r2SCAN+rVV10 predicts that the Cr2Hf2C3 (31-1) surface (C2/m) has a surface energy γ of 2.2 J m⁻².

DFT (r2SCAN) predicts that the AlInTe3 (110) surface (Cc) (remark: may be polar) has a surface energy γ of 0.4 J m⁻².